DFT (PBEsol) predicts that OSc3Zn [#221] has a Drude plasma energy (mean over directions) of 3.047 eV, a resistivity times mean free path, ρλ (mean over directions) of 19.66 10⁻¹⁶ Ω m², a Poisson's ratio (Hill average) of 0.202, a longitudinal speed of sound in a polycrystal of 7.004 km/s, a transverse speed of sound in a polycrystal of 4.281 km/s and an elastic Debye temperature of 558.1 K.
DFT (LDA) gives Cd3Cl3P [#6] (remark: doubtful) a mean electronic relative permittivity of 4.813 and a long-wavelength refractive index (mean over directions) of 2.194.